According to DFT (r2SCAN), a freestanding 1.25 nm (101) film of IrSi (iridium monosilicide) (space group Pnma) (18 atomic layers, Ir termination top and bottom, bulk-truncated d<sub>12</sub>(Ir–Si) = 0.21 Å) (remark: magnetic here, unlike the bulk, perhaps spuriously; functionals differ widely on its moments) has a maximum atomic magnetic moment of 0.16 Bohr magnetons, an algebraically smallest magnetic moment on any atom (largest moment defined as positive) of -0.01 Bohr magnetons and a signed sum of atomic magnetic moments in the 24-atom cell of 0.40 Bohr magnetons.
At the r2SCAN+rVV10 level, the reaction C2H2(g) → C2H2* (addition to dangling bonds; one C atom bonds to each site) at two neighbouring rebonded atoms at a step's foot (bare Si and bare Si) on clean Si(001)-(2×1) with rebonded SB steps (periodic surface cell, 4.73 nm²) (remark: this method missed its lab check on barriers; a barrierless path may exist; a higher saddle may lie on the way; a lower path may exist; a structure isn't fully relaxed; the saddle may be that of another motion; the steps were kept buckled, though a level form with spins is lower in some methods) shows a reverse barrier height E<sub>b</sub>,rev of 2.51 eV.
According to rev-vdW-DF2, CH<sub>3</sub>CCHNCH<sub>3</sub>* → CH<sub>3</sub>NCHCCH<sub>2</sub>* + H* on Al/Cu-terminated θ-CuAl<sub>2</sub>(101) (remark: not checked against measurements; the surface itself rearranges) has a surface reaction energy ΔE, each adsorbate in its own cell of 0.13 eV.
At the DFT (r2SCAN) level, a freestanding [001]-oriented nanowire, 0.43 nm in diameter, of Al<sub>3</sub>Ti (titanium trialuminide) (space group I4/mmm) (D0₂₂ phase, 8 atoms per 1D unit cell, Al<sub>6</sub>Ti<sub>2</sub>) (remark: this method missed its lab check on elements' work functions; partly reconstructed from the ideal cut; magnetic here, unlike the bulk, perhaps spuriously) shows a work function of 3.70 eV.
According to r2SCAN+rVV10, the reaction H2O(g) → OH* + H* (dissociative adsorption) at two neighbouring top atoms (bare C and bare C) on otherwise H-passivated C(111) diamond surface (periodic surface cell, 0.88 nm²) has a d(O–C) at the TS (bond formed) of 3.46 Å, a d(H–C) at the TS (bond formed) of 1.17 Å, a transition-state interatomic distance of the O–H bond broken in the reaction of 1.52 Å and a lower bound on the size of the imaginary frequency along the reaction coordinate at the TS of 130 cm-1.
At the r2SCAN with HSE06 band edges level, substitutional Hf on the Al site in Al<sub>3</sub>InP<sub>4</sub> (space group P-43m) (atomically ordered alloy) (remark: a further charge may be stable; this method missed its lab check) shows a most positive stable charge state of 1 e and a minimum stable charge q<sub>min</sub> of 0.00 e.
According to DD-PBE0 on r2SCAN geometries, an additional calcium atom in an amorphous Si-rich SiN:H matrix with 13 atomic percent hydrogen (E<sub>F</sub> halfway between the valence and conduction band edges) (remark: not checked against measurements; the glass is a bond-switching model; no lower charge was tried) has a stable charge state q of 0.00 e.
According to hybrid DFT (HSE06), a defect pair of a H interstitial and substitutional Sn on the Ge site in zinc-blende SiGe (an ordered alloy, charge 0, spin 1/2, about C3v symmetry, nucleus: Si with 4 Ge at 2.40 Å, 6.14 Å from the atom with the most spin, mean of 3 alike) (remark: this charge is never the stable one; sensitive to the k-mesh; rough, as it's sensitive to the k-mesh; the isotropic part lacks core polarization) has an isotropic hyperfine interaction with the ²⁹Si nucleus of -5.92 MHz and an anisotropic ²⁹Si hyperfine constant b (A∥ = a + 2b) of -1.69 MHz.
At the TASK level, a regular O atom (as a self-trapping site) near the interface of SiO2 on the polar faces of 4H-SiC (model 3) (1.1 Å into a-SiO<sub>2</sub> from interface 1, SiO<sub>2</sub>/4H-SiC(0001) (Si face), 2 Si neighbors) (remark: one site in one model; shallow levels aren't counted) shows an energetically favoured defect charge q throughout the energy gap of 4H-SiC of 0.00 e.
At the hybrid DFT (HSE06) level, Ag on Ga's site in beta-Ga2O3 (space group C2/m) (charge +1, spin 1/2, on the Ga site with 6 O at a mean 2.00 Å, about C1 symmetry, nucleus: Ga with 6 O at 1.93 to 2.04 Å, 4.97 Å from the atom with the most spin) shows a C<sub>Q</sub>(⁶⁹Ga) of 11.1 MHz, a η<sub>EFG</sub> of 0.09, a Voronoi atomic spin population ρ of -0.001 electrons, a PAW-sphere s spin population of the atom of -0.001 electrons and a p-orbital spin population in the atom's PAW sphere of -0.001 electrons.
At the DFT (r2SCAN) level, a freestanding 2.95 nm (001) film of NbAs (niobium arsenide) (space group I4<sub>1</sub>md) (20 atomic planes, different top and bottom terminations (top: Nb), ordered array of 8.3 N adatoms per nm² on the upper surface) shows a geometry-optimised interlayer separation (layers 1 and 2 from the top) of 1.213 Å, a geometry-optimised interlayer separation (layers 2 and 3 from the top) of 1.922 Å and a geometry-optimised interlayer separation (layers 3 and 4 from the top) of 0.977 Å.
At the r2SCAN+rVV10//rev-vdW-DF2 level, N<sub>2</sub>H<sub>4</sub>* decomposition to NH<sub>2</sub>NH* + H* over Mo(110) in the presence of coadsorbed ethylcyclopentadienyl (EtCp) at 2.3 nm⁻² (cell cross-section 1.75 nm^2) (remark: the same calculation in rev-vdW-DF2 missed its lab check on clean surfaces' barriers; any barrier to entering the layer is left out) shows an E<sub>TS</sub> − E(gas-phase reactant) of -0.65 eV.